{"compound": "CaIrNiP2", "space_group": "#119", "system": "(100) surface plane, 9.9 Å thin film", "method": "r²SCAN", "surface energy σ [J/m^2]": 1.05}
{"compound": "rhombohedral double perovskite Ba2BiTaO6", "system": "Y incorporated on the Ta sublattice (Y_Ta), 1 in every 4 substituted", "method": "r²SCAN", "ΔE_sub [eV]": 2.67}
{"compound": "WPd3", "space_group": "#139", "system": "(100) surface plane, 7.7 Å thin film", "method": "MACE-MPA-0 (machine-learned potential)", "surface energy σ [J/m^2]": 2.01}
{"compound": "Pd5Te", "space_group": "#65", "system": "(100) surface plane, 8.1 Å thin film", "method": "r²SCAN", "calculated energy band gap [eV]": 0.00, "experiment": "bulk Pd5Te (phase not stated): band gap = 0 eV (a metal, no gap)"}
{"compound": "Mo4Cr2S4AsSe7", "space_group": "#8", "system": "intermediate pair", "method": "rVV10", "remark": "doubtful: the cells may differ in a second way, such as a distortion that only some of them made, so their differences needn't come from the stated change", "energy change ΔE on forming the pair from isolated defects [eV]": -0.681}
{"compound": "NbMo3S4Se4", "space_group": "Cm", "system": "sheet, 2 layers", "method": "DFT-LDA", "near-Fermi-level density of states (DOS, window half-width ≈ 0.2 eV) [states/eV per atom]": 0.347}
{"compound": "AuAs2F12", "space_group": "P-1", "system": "Se substituting for F (site 5 of 6), 1 in 24", "method": "r2SCAN+D4", "remark": "doubtful: it includes the strain energy of another functional's geometry", "ΔE_sub [eV]": 2.58}
{"compound": "YAgW2O8", "space_group": "#12", "system": "neutral O vacancy (V_O) (site 4 of 5), pure-element reservoirs, 24-atom supercell", "method": "r²SCAN", "E_f [eV]": 5.62}
{"compound": "Ti2CuH2", "space_group": "#139", "system": "(100) surface plane, 6.2 Å thin film", "method": "optB88-vdW", "workfunction [eV]": 4.16}
{"compound": "Cs2KMoBrCl5", "space_group": "#107", "method": "optPBE-vdW", "net magnetic moment μ [μB/atom]": 0.30}
{"compound": "VSn2S6", "space_group": "#148", "system": "two-dimensional crystal, 2L", "method": "HSE06+D3(BJ)", "calculated energy band gap [eV]": 0.00}
{"compound": "AlNbO4", "space_group": "C2/c", "system": "neutral Nb-on-Al antisite, 24-atom cell, from the pure elements", "method": "PET-OMat-S (machine-learned potential)", "E_f [eV]": 2.85}
{"compound": "Sr2SnPbH12", "space_group": "#148", "method": "RPA@r2SCAN", "heat of formation [eV per atom]": 0.10}
{"compound": "ZnInNO", "space_group": "#29", "system": "(100) surface plane, 5.9 Å thin film", "method": "HSE", "conduction band minimum below the vacuum level [eV]": 3.94}
{"compound": "SrCaZrPbO6", "space_group": "#146", "method": "HSE", "conduction-band effective mass [mₑ]": 0.55}
{"compound": "Ca6RuO8", "space_group": "#139", "system": "neutral antisite Ru on the Ca sublattice (Ru_Ca), 30-atom supercell", "method": "HSE", "total spin magnetic moment of the cell [μ_B]": 4, "highest spin moment of any atom [μ_B]": 1.361}
{"compound": "ZrReSe4", "space_group": "#2", "system": "neutral antisite Zr on the Re sublattice (Zr_Re), 36-atom supercell", "method": "rVV10", "remark": "doubtful: the cell isn't fully relaxed", "near-Fermi-level density of states (DOS, window half-width ≈ 0.4 eV) [states/eV per atom]": 0.424}
{"compound": "Ti4Fe", "space_group": "#87", "system": "(100) surface plane, 14.1 Å thin film", "method": "GGA-PBEsol", "surface energy σ [J/m^2]": 2.45}
{"compound": "CaLaNi4Ge2", "space_group": "#187", "system": "(11-20) surface plane, 10.2 Å thin film", "method": "r²SCAN", "surface energy σ [J/m^2]": 1.38}
{"compound": "EuTiO3Cl", "space_group": "#12", "method": "HSE", "remark": "doubtful: it includes the strain energy of another functional's geometry", "heat of formation [eV per atom]": -3.00}
{"compound": "AgIn2AsSe2", "space_group": "#119", "system": "(100) surface plane, 10.7 Å thin film", "method": "HISS+SOC", "ionization energy [eV]": 5.05}
{"compound": "CuC3NH4I", "system": "neutral N-on-C antisite (next to 1 H) in a sheet, 40-atom cell", "method": "HISS", "remark": "doubtful", "conduction band minimum below the vacuum level [eV]": 3.00}
{"compound": "Ti6Ni7Al16", "space_group": "#225", "system": "Sn incorporated on the Al sublattice (Sn_Al) (12-fold site), 1 in every 16 substituted", "method": "DFT-LDA", "near-Fermi-level density of states (DOS, window half-width ≈ 0.4 eV) [states/eV per atom]": 0.461}
{"compound": "Ti4Ru2Fe4Ir2ZnGa3", "space_group": "Fmm2", "method": "GGA-PBEsol", "net magnetic moment μ [μB/atom]": 0.14}
{"compound": "Ba2PdGe", "space_group": "#160", "method": "HSE", "near-Fermi-level density of states (DOS, window half-width ≈ 0.2 eV) [states/eV per atom]": 0.414, "average electron speed at the Fermi level [10⁵ m/s]": 4.257}
{"compound": "CaIn2Ge2", "space_group": "#164", "method": "PET-OMat-S (machine-learned potential)", "lowest zone-center optical phonon frequency (negative if imaginary) [cm⁻¹]": 50.22}
{"compound": "Nb5Mo3", "space_group": "#123", "system": "(110) surface plane, 6.8 Å thin film", "method": "r²SCAN", "remark": "doubtful", "near-Fermi-level density of states (DOS, window half-width ≈ 0.2 eV) [states/eV per atom]": 0.959}
{"compound": "Hf4ZrSe10", "space_group": "#12", "method": "r²SCAN", "hole effective mass (harmonic mean over directions) [mₑ]": 0.271}
{"compound": "Co3Ni2Al5", "space_group": "P4/mmm", "system": "(110) surface, 8.0 Å film", "method": "PET-OMat-S (machine-learned potential)", "surface energy σ [J/m^2]": 1.88}
{"compound": "Mg2NiIn8", "space_group": "P4/mmm", "system": "neutral Mg vacancy, 33-atom cell", "method": "r²SCAN", "average outward breathing displacement of the defect's nearest neighbours [Å]": -0.053, "largest atomic shift in the host crystal [Å]": 0.066}
{"compound": "TiZn3", "space_group": "#194", "system": "(0001) surface plane, 4.3 Å thin film", "method": "GGA-PBEsol", "workfunction [eV]": 4.49}
{"compound": "HfNi4P2", "space_group": "#136", "system": "(001) surface plane, 5.3 Å thin film", "method": "HSE", "workfunction [eV]": 4.52}